Computed values

Calculations on a neutral Ti-on-Te antisite (site 2 of 7) in Zr3TiSeTe7 in P3m1 (36-atom cell, from the pure elements) with r²SCAN+D3(BJ) yield a ΔE_f of 3.83 eV.
With HSE06, we obtain for Va_Se[0] (site 3 of 10) in WNb₄Se₁₀ in Cm, #8 (45-atom simulation cell, with respect to the elemental phases) (remark: doubtful: it includes the strain energy of another functional's geometry) a ΔE_f of 3.79 eV.
With r2SCAN, we obtain for Va_Cd[0] (12-fold site) in MgZn2-type Cd₂Yb (ytterbium-rich, 36 atoms/cell) a ΔE_f of 0.58 eV.
With HSE06, we obtain for Va_Mn[0] in Ni₇Pt₂FeMn₂ in Cmmm, #65 (24-atom simulation cell, with respect to the elemental phases) (remark: doubtful: it includes the strain energy of another functional's geometry) a ΔE_f of 2.85 eV.
Calculations on a neutral Y vacancy in Ba3MgY3Se8 in R-3m (30-atom cell, from the pure elements) with PET-OMAD-S (machine-learned potential) yield a ΔE_f of 4.75 eV.
With PET-OMAD-S (machine-learned potential), we obtain for Va_Pt[0] in Pd₄Pt₄Mg in I4/mmm, #139 (27-atom simulation cell, with respect to the elemental phases) a ΔE_f of 1.60 eV.
Calculations on Hᵢ[0] in Zn₄Sr₂GeSi₃ in P-4m2, #115 (30-atom simulation cell, with respect to the elemental phases) with r2SCAN yield a ΔE_f of 0.54 eV.
With r²SCAN+D3(BJ), we obtain for Neᵢ[0] in K₂SiAs₂ in Ibam, #72 (30-atom simulation cell, with respect to the elemental phases) (remark: doubtful: it includes the strain energy of another functional's geometry) a ΔE_f of 0.42 eV.
With HSE06, we obtain for Va_Sn[0] (site 3 of 4) in SiSn in P3m1, #156 (tin-rich, 32 atoms/cell) (remark: doubtful: it includes the strain energy of another functional's geometry) a ΔE_f of 2.69 eV.
With r2SCAN, we obtain for Va_Pd[0] in a sheet of PdPt₃Se₈ (48-atom simulation cell, with respect to the elemental phases) a ΔE_f of 3.18 eV.
With r²SCAN+D3(BJ), we obtain for Va_Zr[0] (site 1 of 3) in Zr₁₀Si₇ in P-31m, #162 (silicon-rich, 34 atoms/cell) a ΔE_f of 1.96 eV.
With OFR2, we obtain for Va_Si[0] in vanadium disilicide in I4/mmm, #139 (vanadium-rich, 27 atoms/cell) (remark: doubtful: it includes the strain energy of another functional's geometry) a ΔE_f of 2.31 eV.
With PBEsol, we obtain for a neutral Ni interstitial in SrIrNiZn in R3m (32-atom cell, from the pure elements) a ΔE_f of 1.21 eV.
Calculations on a neutral Ta vacancy (next to 6 Ru and 8 Ta) in Ta2Ru in Cmcm (36-atom cell, Ru-rich) with HSE06 (remark: doubtful: it includes the strain energy of another functional's geometry) yield a ΔE_f of 1.58 eV.
With PBEsol, we obtain for Mo_W[0] in Ru₆MoW in P-3m1, #164 (48-atom simulation cell, with respect to the elemental phases) a ΔE_f of 0.03 eV.
Calculations on Va_Nb[0] (3-fold site) in WVNb₂C₃ in R3m, #160 (28-atom simulation cell, with respect to the elemental phases) with r2SCAN yield a ΔE_f of 3.20 eV.
With MS-B86bl, we obtain for a neutral Hf-on-Ti antisite (site 1 of 3) in HfTi3Pd2 in P4mm (24-atom cell, from the pure elements) (remark: doubtful: it includes the strain energy of another functional's geometry) a ΔE_f of 0.04 eV.
With MACE-MPA-0 (machine-learned potential), we obtain for Nᵢ[0] in ZnSc₃O in P6₃/m, #176 (30-atom simulation cell, with respect to the elemental phases) a ΔE_f of -1.92 eV.
With r²SCAN+SOC, we obtain for Va_Y[0] (site 2 of 3) in Sc₃Y₅Sb₈ in R-3m, #166 (32-atom simulation cell, with respect to the elemental phases) (remark: doubtful: it includes the strain energy of another functional's geometry) a ΔE_f of 5.10 eV.
With r²SCAN+D3(BJ), we obtain for Va_Rb[0] in BiSnRb in P6₃mc, #186 (24-atom simulation cell, with respect to the elemental phases) a ΔE_f of 1.92 eV.
Calculations on Va_Si[0] (site 1 of 2) in SnSi₂Ge₃ in P-4m2, #115 (24-atom simulation cell, with respect to the elemental phases) with PBEsol yield a ΔE_f of 2.48 eV.
Calculations on Va_Te[0] (site 1 of 3) in Cd₂Mg₂SeTe₃ in C2, #5 (32-atom simulation cell, with respect to the elemental phases) with PBEsol yield a ΔE_f of 2.84 eV.
With r2SCAN, we obtain for Va_Na[0] in Sn₂Zn₂NaK₃ in Pm, #6 (32-atom simulation cell, with respect to the elemental phases) a ΔE_f of 0.99 eV.
With SG4, we obtain for Au_In[0] (site 2 of 2) in In₄AuPd₁₅ in P4/mmm, #123 (40-atom simulation cell, with respect to the elemental phases) (remark: doubtful: it includes the strain energy of another functional's geometry) a ΔE_f of 1.73 eV.